Computed values

OFR2 run on rhombohedral Al3 Pt1 Ru4 Ti2 (R3m), neutral antisite Pt on the Ru sublattice (Pt_{Ru}) (site 2 of 4), 30-atom cell, chemical potentials of the pure elements (remark: doubtful: it includes the strain energy of another functional's geometry) finished: ΔEf = -0.9 eV
PET-OMat-S (machine-learned potential) run on HfNi2Cu (I4/mmm) finished: E_f = -0.4 eV atom⁻¹
HSE06 run on Ge1 Pt1 Zr2, (010) slab, film thickness ~8 Å, plane indexed on the ordered lattice, Pd replacing the outermost Pt atoms finished: theoretical energy band gap = 0.0 eV
rev-vdW-DF2 run on h-gallium telluride, Lu substitutional on Te (Lu_{Te}), 25% Lu doping finished: density of states within about 0.4 eV of the Fermi energy = 0.421 states/eV per atom
LDA run on rhombohedral Au1 Ba1 Pd2(101̄0) slab (R3̄m), slab thickness = 8.0 Å finished: work function = 4.0 eV
vdW-DF2 run on AgBGeO4 (I-4), neutral B vacancy, 28-atom cell, from the pure elements (remark: doubtful: it includes the strain energy of another functional's geometry) finished: ΔEf = 6.3 eV
r2SCAN run on Ru2RhCoAl4 (R3m), (11-20) surface, 4.2 Å film (remark: doubtful: it includes the strain energy of another functional's geometry) finished: surface energy σ = 2.4 J m-2
r2SCAN run on hexagonal Cu1 In1 Sc1 (P6₃/mmc), neutral Cu-site vacancy (V_{Cu}), 36-atom host supercell finished: average outward displacement of the defect's nearest neighbors = -0.105 Å, largest atomic shift in the host crystal = 0.197 Å
r2SCAN run on tetragonal Ag1 Al1 Au2 Te4 (I4̄2m), Mn substitutional on Au (Mn_{Au}), 1 out of 8 finished: density of states within about 0.4 eV of the Fermi energy = 0.501 states/eV per atom, spin polarisation near the Fermi level = 5.20 %, M_tot per cell = 4.197 μB, maximum local spin moment = 4.407 μB
r2SCAN run on trigonal C1 Ga6 Nb10 (P3̄1m), vanadium substitutional on Nb (site 1 of 3), 1 out of 30 finished: density of states within about 0.4 eV of the Fermi energy = 0.533 states/eV per atom
r2SCAN run on Ag1 In1 La1 Sr1, (110) slab, approx. thickness 8 Å, Ga instead of the outermost In finished: work function = 3.0 eV
WC run on tetragonal Cu1 Mg2 Sc1(100) slab (I4/mmm), slab thickness = 11.1 Å finished: theoretical energy band gap = 0.0 eV
HSEsol run on orthorhombic Ir1 Pd1 Si2(010) slab (Pmc2₁), slab thickness = 12.1 Å finished: density of states within about 0.2 eV of the Fermi energy = 0.149 states/eV per atom
HSE12s+SOC run on rhombohedral In1 Pd2 Sr1(112̄0) slab (R3̄m), slab thickness = 11.5 Å finished: theoretical energy band gap = 0.0 eV
PBEsol+DMFT run on tetragonal Co1 Ir3(100) slab (I4/mmm), slab thickness = 7.5 Å finished: largest long-lived d-shell local moment in the paramagnetic state = 1.419 μB, largest instantaneous d-electron local moment = 1.838 μB, quasiparticle mass enhancement factor m*/mb = 2.048
rMS-RPBEl run on hexagonal Ga1 Ni1 V1(112̄0) slab (P6₃/mmc), slab thickness = 8.2 Å finished: work function = 4.8 eV
r2SCAN+SOC run on tetragonal Al2 Nb3(100) slab (P4/mbm), slab thickness = 13.9 Å finished: work function = 4.2 eV
r2SCAN run on Nb4MoNi (P4/mmm) finished: density of states within about 0.4 eV of the Fermi energy = 0.963 states/eV per atom
MACE-MPA-0 (machine-learned potential) run on Hf2TaNbC4 (I4/mmm), Cl substituting for C (next to 4 Hf, 1 Nb and 1 Ta), 1 in 16 finished: substitution energy = 2.0 eV
DD-PBE0 run on tetragonal Ag1 Cl2 Li1 (P4̄m2), neutral Cl-site vacancy (V_{Cl}), 32-atom host supercell (remark: doubtful) finished: theoretical largest spacing between adjacent energy levels near the Fermi level = 2.457 eV
SevenNet-0 (machine-learned potential) run on tetragonal Al4 Ru1 Sc5(110) slab (P4/mmm), slab thickness = 9.3 Å finished: surface energy σ = 1.2 J m-2
EAM (force field) run on monoclinic Ag1 Au7 Pd2 Pt1 (Cm) finished: arithmetic mean of the Voigt and Reuss shear moduli = 33.17 GPa, E_Hill = 93.25 GPa, Γ-point frequency of the computational cell's topmost phonon branch = 153.5 cm⁻¹, enthalpy of mixing ΔH_mix from the C2/m end members Pd₂Au₈Ag and Pd₂Pt₈Ag = 46.26 meV/atom, Hill-averaged Poisson ratio = 0.405, longitudinal acoustic velocity (polycrystalline average) = 3.450 km s⁻¹
revTPSS run on monoclinic ordered Ge₂.₇₅Si₀.₂₅C (Pm), N substitutional on C (N_{C}) (site 1 of 4), 1 out of 8 (remark: doubtful: it includes the strain energy of another functional's geometry) finished: substitution energy = 0.0 eV
PBEsol run on tetragonal Ag1 Cu1 Sc4 (P4/mmm) finished: E_f = -0.1 eV atom⁻¹
EAM (force field) run on Fe2Ni7 (P-31m), (0001) surface, 12.0 Å film finished: surface energy σ = 1.7 J m-2
TASK run on monoclinic Al3 In1 N7 Sc3 (Cm), Pb substitutional on Sc (Pb_{Sc}) (site 3 of 3), 1 out of 9 finished: M_tot per cell = 1 μB, maximum local spin moment = 0.232 μB
PET-OMat-S (machine-learned potential) run on monoclinic Ag1 Au3 Cu2 Sn2 (Pm), neutral antisite Au on the Cu sublattice (Au_{Cu}) (next to 2 Ag, 3 Au, 2 Cu and 3 Sn), 32-atom cell, chemical potentials of the pure elements (remark: doubtful: it relaxed to a cell whose proportions differ from the given one's by over 8%) finished: ΔEf = -0.1 eV
LDA run on Zr8Al4CN3 (P-3m1), P substituting for N (site 2 of 2), 1 in 9 (remark: doubtful: it includes the strain energy of another functional's geometry) finished: substitution energy = 2.7 eV
GAM run on cubic Ag3 Na1 S4 Zr1 (P4̄3m) finished: total (electronic + ionic) dielectric constant = 9
HSE06 run on tetragonal Fe2 Mn1 Ni1(110) slab (P4mm), slab thickness = 3.4 Å (remark: doubtful: it includes the strain energy of another functional's geometry) finished: surface energy σ = 0.9 J m-2
r2SCAN run on tetragonal In1 La1 Sc1 (P4/nmm), Zn substitutional on In (Zn_{In}), 1 out of 8 finished: substitution energy = 0.8 eV
N12 run on Zr4ZnInC2 (Amm2) finished: theoretical energy band gap = 0.0 eV